Computed values

Q: What does r²SCAN+rVV10 give for polar orthorhombic (Pca21) HfO₂ with Y on 3.12% of the cation sites and Nb on 3.12% of the cation sites (0 GPa, Hf₃₀YNbO₆₄ quasirandom supercell, single configuration, single domain, 1-axis on the long axis, 3-axis on the polarization vector as defined from cubic fluorite) (remark: not checked against measurements)?
A: The piezoelectric modulus e33 is -1.42 C/m², the piezoelectric modulus e31 is -1.68 C/m², the piezoelectric modulus e32 is -1.49 C/m², the piezoelectric modulus e15 is -0.24 C/m² and the piezoelectric modulus e24 is 0.67 C/m².

Q: What does ωB97X-D3(BJ) give for the product complex of the gas-phase reaction HfCp2Cl2 + SiF(OH)(OSiH3)2 → Hf(OSiF(OSiH3)2)CpCl2 + CpH (singlet; second reactant: a molecular model of a silanol beside a fluoride; surface modeled: silica)?
A: The S − S(separated reactants) at 298 K and 1 bar is -181.8 J/(mol K) and the Hirshfeld group charge Q of the atoms originating from the first reactant is 0.24 e.

Q: What does DD-PBE0 on HSE06 geometries give for P on O's site in wurtzite ZnO (P63mc) (charge 0, spin 1/2, about C1 symmetry, nucleus: P with 4 Zn at 2.26 to 2.29 Å, part of the defect and with the most spin) (remark: the isotropic part lacks core polarization)?
A: The isotropic component of the phosphorus-31 hyperfine tensor is 15.6 MHz and the ³¹P anisotropic hyperfine coupling constant b (A∥ = a + 2b) is 215 MHz.

Q: What does HSE06 on r²SCAN geometries give for an O atom (bonded to 4 Ga at 1.87 to 2.15 Å) in non-crystalline In-Ga oxide of metal composition In:Ga = 1:5 (undefected host, quenched structure no. 1) (remark: such values missed their lab check; a learned potential made the glass)?
A: The ¹⁷O quadrupole coupling C_Q (eQV_zz/h) is 3.77 MHz.